Calculated properties

Formula & Case & Theory & Remark & Stable charge across the gap of β-Ga2O3 [e] \\
\hline
interstitial H near the interface of amorphous Al2O3 on β-Ga2O3(-201) & 4.0 Å into the β-Ga2O3 from interface 2, bonded to 1 O at charge +1, bonded to 2 Ga at charge -1 & DFT-r2SCAN & one site in one model; shallow levels aren't counted & 1 \\